Calculated properties

At the DFT (r2SCAN) level, AgPtPuO6 in P-31c shows a n(Pu 5f) per atom summed over filled states of 4.8, a centroid of the occupied Pu 5f PDOS (E_VBM = 0) of -2.83 eV, a n(O 2p) per atom summed over filled states of 4.6 and a centroid of the occupied O 2p PDOS (E_VBM = 0) of -4.13 eV.
At the DFT (r2SCAN) level, Sn2P5O15 in Pc shows a n(Sn 5s) per atom summed over filled states of 1.5, a centroid of the occupied Sn 5s PDOS (E_VBM = 0) of -4.08 eV, a n(Sn 5p) per atom summed over filled states of 1.0, a centroid of the occupied Sn 5p PDOS (E_VBM = 0) of -5.33 eV, a n(P 3p) per atom summed over filled states of 1.0 and a centroid of the occupied P 3p PDOS (E_VBM = 0) of -7.14 eV.
At the DFT (r2SCAN) level, CaIrIn2Ga2 in Pmma shows a mean Bader basin volume V_Bader of Ca of 14.7 Å3, a mean Bader basin volume V_Bader of Ir of 24.0 Å3, a mean Bader basin volume V_Bader of In of 25.0 Å3 and a mean Bader basin volume V_Bader of Ga of 17.5 Å3.
At the DFT (r2SCAN) level, the 99Ru Mössbauer spectrum of Y5RuPt2 in Pbam shows a chemical isomer shift of Ru relative to ruthenium metal of 0.42 mm/s, a Ru quadrupole interaction eQV_zz of -0.89 mm/s, an EFG tensor eigenvalue V_zz for Ru of -11.5 ×10²¹ V/m² and a η of the EFG at Ru of 0.12.
According to DFT (r2SCAN), MnNiRh3 in Pnma has a n(Mn 3d) per atom summed over filled states of 5.5, a centre of gravity of the occupied Mn 3d states with respect to the Fermi energy of -2.89 eV, a n(Ni 3d) per atom summed over filled states of 8.7, a centre of gravity of the occupied Ni 3d states with respect to the Fermi energy of -1.97 eV, a n(Rh 4d) per atom summed over filled states of 8.3 and a centre of gravity of the occupied Rh 4d states with respect to the Fermi energy of -2.89 eV.
At the DFT (r2SCAN) level, Ba2AlSn3 in Cm shows an elastic stiffness C46 of 2.4 GPa.
According to DFT (r2SCAN), W9C4 in R32 has a resistivity–mean free path product along the worst axis of 20.0 ×10⁻¹⁶ Ω m².
At the hybrid DFT (HSE06) level, YZr2F11 in Ibam shows a theoretical E_g^dir of 8.25 eV and a theoretical band gap including spin-orbit coupling of 8.20 eV.
At the DFT (r2SCAN) level, Hf2TaCo in P4/mmm shows a theoretical bandgap energy of 0.0 eV.
According to DFT (r2SCAN), Sr2Al2Si in C2/m has a reflectance dip wavelength of 440 nm and a dip reflectance of 40 %.
At the DFT (r2SCAN) level, Zr2TiIn3 in Cmmm shows a d ln M/d ln V of 1.83 and a bulk modulus B of 97.2 GPa.
According to DFT (r2SCAN), Sc6MnSb2 in P-62m (remark: metallic, and in good metals electrons carry most of the heat) has a B/G ratio of 1.60, a P-wave velocity V_P of 5.21 km s⁻¹, a transverse sound velocity of 3.04 km s⁻¹, an average sound velocity of 3.37 km s⁻¹, a θ_Debye of 354 K and a minimal lattice thermal conductivity (k_min) of 0.78 W/m·K.
According to DFT (r2SCAN), FeCoIr2 in I4/mmm has a theoretical bandgap energy of 0.0 eV.
At the r²SCAN+rVV10 level, Cs2H2Te in C2/c shows a conduction-band density-of-states effective mass of 1.5 mₑ, a CB effective density of states at 300 K of 4.7e+19 per cm³, a gap to the next-higher conduction band of 0.20 eV, a m_h of 3.1 mₑ, an effective hole mass for density of states calculations of 11 mₑ and an effective density of states in the valence band at 300 K of 9e+20 per cm³.
According to DFT (r2SCAN), Y2Sc5Ni2 in Cmce has a ΔH_f of -0.2 eV atom⁻¹.
According to DFT (r2SCAN), CoAl2Cr3S8 in R3m has a bulk elastic modulus of 96 GPa.